crystal  space group  system  theory  remark  result
H-saturated Si(100)-(2×1) dimer surface, one H per dimer atom  -  reaction Si-H* + SiPh(OMe)3 → Si-SiPh(OMe)2* + MeOH (ligand exchange on a hydrogen-ended surface), 1.18 nm² cell  HSE06-D3(BJ)//r²SCAN+rVV10  not checked against measurements  activation barrier from the adsorbed state 1.77 eV; transition-state energy relative to the separated reactants 1.08 eV; Ea,rev (from adsorbed products) 1.14 eV; overall reaction barrier, maximum energy rise from any state to a subsequent state, including product desorption 1.77 eV
Y-doped monoclinic HfO₂ (P21/c) with Y on 6.25% of cation sites and charge-compensating vacancies on 1.56% of O sites  -  clamped to the polar phase's (111) plane at +3% biaxial strain, in its own lowest orientation, one quasi-random Hf30Y2O63 cell  r²SCAN+rVV10  -  mean Born dynamical charge of Y 3.95 e; mean Born dynamical charge of Hf 5.12 e; mean Born dynamical charge of O -2.56 e
bare Mo(110)  -  C atom (in C6H5S; bonded to H and 2 C, and to 2 Mo of the surface) of reacted PhSH (split into C6H5S (on Mo) and H (on Mo)), coverage 0.89 per nm²  r²SCAN on r²SCAN+rVV10 geometries  other products may be lower  ground-state QTAIM charge of C -0.31 e; final-state partial charge on C from Bader analysis, including the charge of the core hole -1.23 e; Bader electron gain ΔN of the adsorbate in response to core ionization (overestimates the transferred charge) 0.82
low-density non-crystalline InGaZnO₄ (mass density 5.24 g/cm³)  -  In atom (with a share of the trapped electrons; neighbours O at 2.10, 2.12 and 2.19 Å; nearest metal Zn at 2.53 Å; 1.8 Å from the defect) at an O vacancy (charge 0; the missing O was bonded to 2 In and 1 Zn; nearest metals In at 1.8 Å, Zn at 2.1 Å, In at 2.5 Å, Ga at 3.1 Å and Ga at 3.6 Å)  DFT-r2SCAN  a learned potential made the glass  excess s-electron population in the atomic sphere over that of the same atom in the absence of the defect 0.16
free-standing rock-salt (Fm-3m) GaN(100) slab with 4 cation layers  -  bare  HSE06 on r²SCAN+rVV10 geometries  this method missed its lab check; the k-mesh can miss a band edge  ionization energy (IE) from the bulk VBM to the mean vacuum level of the two faces 5.06 eV
amorphous InGaZnO_x (In/Ga/Zn molar ratio 2/2/1)  -  O atom (bonded to 3 In and 1 Ga; 3.38 Å from the defect) at interstitial H (charge -1; as H on metal; nearest metals Zn at 1.9 Å, In at 1.9 Å, In at 2.1 Å, In at 3.2 Å and In at 3.3 Å)  DFT-r2SCAN  such values missed their lab check; a learned potential made the glass; usually not the lowest form at this charge  ¹⁷O quadrupolar coupling constant C_Q -1.30 MHz; EFG asymmetry parameter η 0.39
reaction Ru(cymene)(chd)* → Ru(cyclo[C(CH(CH3)2)CHCHC(CH2)CHCH])(chd)* + H* on Ru(0001) precovered with 5.0 H per nm²  -  1.59 nm² cell, chd: 1,3-cyclohexadiene, cymene: p-cymene  rev-vdW-DF2  this method missed its lab check on clean surfaces' barriers; the search may have missed a lower arrangement of the layer; any barrier to entering the layer is left out  transition-state energy referenced to the vapor-phase reactant -1.38 eV
O-adsorbed Al(100) (θ = 18.9 O/nm², initially adsorbate-free surface)  -  removal of one surface atom as AlO(g), 1.27 nm² cell  rev-vdW-DF2//r²SCAN+rVV10  not checked against measurements; a rebuilt layer, which a real surface needn't reach; an upper bound  removal energy of the most easily removed site found, with surface species providing any ligands 6.02 eV
amorphous Si₃N₄ with 4.3 NH₂ and 4.3 NH per 100 Å² of surface  -  reaction [C5HF6O2]* + MoO2Cl2 → Cl* + [C5HF6O2]MoO2Cl at a full inhibitor layer of hexafluoroacetylacetone (enol) (bound by Hhfac + NH2* → C5HO2F6* + NH3; 1.7 per nm²), less one molecule per cell,, 1.16 nm² cell, gas at 10 Pa  transition-state theory on HSE06-D3(BJ)//r²SCAN+rVV10  not checked against measurements; its edge-sharing tetrahedra may be unusually reactive; one patch of a glass that a learned potential made; the slab has a lower form; with estimated vibrations  log10 of the net turnover frequency in s⁻¹ at 250 °C, neglecting competing reactions -14.4; log10 of the net turnover frequency in s⁻¹ at 400 °C, neglecting competing reactions -11.2; log10 of the net turnover frequency in s⁻¹ at 550 °C, neglecting competing reactions -9.2
methylated amorphous SiO₂ with 2.8 × 10¹⁴ Si-CH₃/cm² and 1.4 × 10¹⁴ OH/cm² (SiOCH model)  -  reaction O-H* + Zr(NMe2)4 → O-Zr(NMe2)3* + HNMe2 (Zr(NMe2)4 = tetrakis(dimethylamido)zirconium), 1.45 nm² cell, gas at 10 Pa  transition-state theory on ωB97M-V//r²SCAN+rVV10  r2SCAN+rVV10 missed its lab check on sticking probabilities; an upper limit; no saddle was found; one patch of a glass that a learned potential made; the slab may have a lower form  log10 of the net turnover frequency in s⁻¹ at 150 °C, neglecting competing reactions 4.2; log10 of the net turnover frequency in s⁻¹ at 250 °C, neglecting competing reactions 4.1; log10 of the net turnover frequency in s⁻¹ at 350 °C, neglecting competing reactions 4.1; log10 of the net turnover frequency in s⁻¹ at 450 °C, neglecting competing reactions 4.1
amorphous InGaZnO_x (In/Ga/Zn molar ratio 1/2/1)  -  Ga atom (neighbours O at 1.88, 1.88, 1.92, 2.07 and 2.21 Å; nearest metal In at 3.17 Å; 2.52 Å from the defect) at interstitial H (charge 0; as H on metal; nearest metals Zn at 1.7 Å, Ga at 2.5 Å, Ga at 2.8 Å, Ga at 2.9 Å and In at 2.9 Å)  HSE06 on r²SCAN geometries  a learned potential made the glass; this method's Ga and In couplings were 30 to 70% too small in two measured radicals; the isotropic part lacks core polarization; this form is never the stable one in HSE06  ⁶⁹Ga Fermi-contact hyperfine constant -25.1 MHz; principal hyperfine parameter Aii(⁶⁹Ga), smallest by absolute value -24.5 MHz; principal ⁶⁹Ga HFCC (middle in magnitude) -25.2 MHz; ⁶⁹Ga hyperfine tensor eigenvalue of greatest magnitude -25.6 MHz
gas-phase reaction AlMe2(OMe) → AlMe(OMe) + Me  -  -  a collision-limit estimate on CCSD(T)//PBE0-D3(BJ)  not checked against measurements  common logarithm of an upper bound on the high-pressure-limit rate constant in s⁻¹ at 200 °C -20.1; common logarithm of an upper bound on the high-pressure-limit rate constant in s⁻¹ at 300 °C -13.5; common logarithm of an upper bound on the high-pressure-limit rate constant in s⁻¹ at 400 °C -8.8
clean Cu(111)  -  ordered monolayer of the thiol C7H8S (R-SH → RS* + ½ H2, R = benzyl), 5.21 molecules per nm², 2 per cell  r²SCAN+rVV10 on rev-vdW-DF2 geometries  this kind of calculation missed its lab check; without the metal adatoms that real thiolates bind; such changes were mostly too negative  work function shift relative to the uncoated surface -1.32 eV
one Re atom on free-standing pristine monolayer h-BN  -  at the transition state for passing through  r²SCAN+rVV10  -  atom-to-midplane distance of the sheet 0.81 Å; net Bader charge of Re 0.92 e; Hirshfeld atomic spin moment, Re 1.39 μB; net spin moment 1 μB; shortest Re–N distance d_min 1.90 Å; shortest Re–B distance d_min 2.03 Å
gas-phase dissociative electron attachment e⁻ + Mo(O)Me → MoMe⁻ + O  -  -  B2GP-PLYP-D3(BJ)//ωB97X-D3(BJ)  not checked against measurements; spin-contaminated  0 K thermochemical threshold energy 5.78 eV
gas-phase reaction [AlH2(NMe2)]2 → 2 AlH2(NMe2)  -  -  ωB97M(2)//PBE0-D3(BJ)  not checked against measurements  ΔH_diss(298 K) 227.3 kJ mol⁻¹
c-BN  -  diffusion of boron-site aluminum via boron vacancies, path: the lowest for long-range travel, charge -3  DFT-PBEsol  a rival form or path lies close; not checked against measurements  lowest eigenvalue of the saddle-point elastic dipole tensor relative to the orientation-averaged ground state (positive for lattice expansion) -7.9 eV; middle principal value of the elastic dipole difference between the transition state and the orientational average of the ground state, positive for expansion -4.4 eV; highest principal value of the activation elastic dipole tensor (saddle point minus orientation-averaged ground state, positive for expansion) 14.3 eV
amorphous In-Ga-Zn oxide (In:Ga:Zn = 5:1:3)  -  In atom (bonded to 5 O at 2.09 to 2.27 Å), defect-free, quenched sample 1  HSE06 on r²SCAN geometries  such values missed their lab check, which had only other elements; a learned potential made the glass; the sign means little, as η is near 1  ¹¹⁵In quadrupole coupling C_Q (eQV_zz/h) 234 MHz
W  Im-3m  in hydrostatic tension  DFT-r2SCAN  past the first instability in r2SCAN  mean stress σm in hydrostatic tension at 12% mean normal strain 52.6 GPa; mean stress σm in hydrostatic tension at 14% mean normal strain 53.9 GPa; mean stress σm in hydrostatic tension at 16% mean normal strain 54.1 GPa; mean stress σm in hydrostatic tension at 18% mean normal strain 53.6 GPa; mean stress σm in hydrostatic tension at 20% mean normal strain 52.4 GPa
SiHCl₃ + HN(CH₃)₂ → SiHCl₂N(CH₃)₂ + HCl (gas-phase protonolysis)  -  -  transition-state theory with Eckart tunneling on ωB97M-V//ωB97X-D3(BJ)  this method missed its lab check on rates  log10(k∞/k_coll) at 100 °C -7.8; log10(k∞/k_coll) at 200 °C -7.4; log10(k∞/k_coll) at 300 °C -7.0; log10(k∞/k_coll) at 400 °C -6.8
germanium-doped Hf₀.₅Zr₀.₅O₂ in the polar Pca2_1 phase, Ge on 6.25% of cation sites  -  (001) film at 0% biaxial strain, one quasi-random Hf15Zr15Ge2O64 cell  DFT (LDA)  not checked against measurements  mean static dielectric constant at fixed strain 23.6; static dielectric constant normal to the film at fixed strain 25.3; direction-averaged optical permittivity 5.29; ε11^S (static, a = long axis) 19.5; b-axis static k value at fixed strain 25.8; εc at fixed strain (static, polar axis) 25.3
Pca2_1 Hf₀.₅Zr₀.₅O₂:Y with 6.25% Y on the cation sublattice and 1.56% compensating plus 3.12% uncompensated V_O on the O sublattice  -  stress-free, one quasi-random Hf15Zr15Y2O61 cell, uniform polarization reversal with the polar and spacer layers swapping roles  r²SCAN+rVV10  not checked against measurements; an electronic state is unsure  end-point energy difference of the switching path (final minus initial) at fixed dopant arrangement 19.8 meV per formula unit; ferroelectric polarization Ps along c, half of the total reversal 2P_s 44.5 μC/cm2
SOCl₂ precursor or reactant on a fluorinated monoclinic HfO₂(1̄11) surface with 18.3 fluorine atoms per nm²  -  coverage 0.76 per nm², intact  rev-vdW-DF2//r²SCAN+rVV10  not checked against measurements; the surface is metastable, as it has a lower form; a bond of the surface opens  binding energy to the surface (negative if bound) -0.55 eV
bixbyite In2O3  Ia-3  La migration by the vacancy mechanism, path: the lowest for long-range travel, on In's site, paired with a vacancy of In, charge -3  DFT-PBEsol  a rival form or path lies close; not checked against measurements  ΔVm (> 0 if the migration barrier rises under compression) 2.8 Å³; rate of change of the diffusion barrier with equibiaxial tensile strain in the (001) plane, lowest value over orientations -133 meV/%; rate of change of the diffusion barrier with equibiaxial tensile strain in the (001) plane, highest value over orientations 69 meV/%; smallest signed change in migration barrier per unit tensile strain over all orientations, uniaxial stress along [110] -71 meV/%; largest (most positive) strain coefficient of the migration energy among orientations, under uniaxial tension along [110] 59 meV/%
isolated neutral Ir–Ir diatomic system  -  lowest electronic state found, head-on collision, by centre-of-mass energy  scalar-relativistic PBE0  not checked against measurements; lacks spin-orbit coupling, which matters here  apsis of the collision at 1 eV 1.798 Å; apsis of the collision at 3 eV 1.738 Å; apsis of the collision at 10 eV 1.613 Å; apsis of the collision at 30 eV 1.443 Å; apsis of the collision at 100 eV 1.221 Å; apsis of the collision at 300 eV 1.005 Å
C₂H₅* → C₂H₄* + H* on Al/Ni-terminated NiAl(110)  -  -  optB88-vdW//rev-vdW-DF2  not checked against measurements  ΔE_rxn (species adsorbed separately) 0.21 eV
reaction SiHF₃(g) + e⁻ → SiF₃(g) + H⁻(g)  -  -  CCSD(T)//ωB97X-D3(BJ)  not checked against measurements  0 K thermochemical threshold energy 3.57 eV
the aqueous oxidation of the Si-Si bond of SiH2(OH)-Si(OH)3 (a cluster model of silicon) by H2O2  -  3 further explicit waters, etchant at 1 mol/L, an alternative to the lowest path found, multistep oxidation  LC-ωPBE-D3(BJ)/SMD//B3LYP-D4  this method missed its lab check  Gibbs free energy barrier at 25 °C (largest rise from the reactants or any preceding minimum) 107.9 kJ mol⁻¹
BAs  F4̄3m, #216  in shear on (111) along [-1-12], other stresses relaxed  DFT-PBEsol  not checked against measurements  engineering shear strain γ at the ideal shear strength 24.5 %
amorphous SiCN:H with a hydrogen content of 39 at.% (simulation cell Si₃₆N₂₂C₂₈H₅₄)  -  reaction Si-CH3 + NH3 → Si-NH2 + CH4 of one molecule with one Si-CH3 bond, at one 1.87 Å bond picked for a low transition state, with the attacked Si bonded to 2 N and 2 C, and the leaving C to 3 H and 1 Si at angles of 109°, 110° and 114° to the bond, in the product  r²SCAN+rVV10  the glass is a bond-switching model  interatomic distance from the attacked Si center to the N of the reacting molecule 1.74 Å
silicon-doped HfO₂ in the polar Pca2_1 phase, Si on 6.25% of cation sites  -  (001) film at 0% biaxial strain, one quasi-random Hf30Si2O64 cell, single domain, axis 1 the long one and 3 along the polarization as counted from fluorite  r²SCAN+rVV10  not checked against measurements  e33 -1.92 C/m2; e31 -2.48 C/m2; e32 -1.60 C/m2; e15 -0.58 C/m2; e24 0.73 C/m2
an isolated pair of neutral As and Au atoms  -  lowest electronic state found, classical scattering by the repulsive part of the potential, by centre-of-mass energy  scalar-relativistic ωB97M-V  not checked against measurements  cross section for momentum transfer at an energy of 100 eV 4.80 Å²; cross section for momentum transfer at an energy of 300 eV 3.17 Å²; cross section for momentum transfer at an energy of 1000 eV 1.80 Å²; cross section for momentum transfer at an energy of 3000 eV 0.994 Å²